First-principles data

Within r2SCAN, Ni2PtSn in Fm-3m, cubic is found to have an Im ε_inter at ħω = 0.5 eV of 38, an Im ε_inter at ħω = 0.75 eV of 21, an Im ε_inter at ħω = 1 eV of 19, an Im ε_inter at ħω = 1.25 eV of 16, an Im ε_inter at ħω = 1.5 eV of 17 and an Im ε_inter at ħω = 2 eV of 14.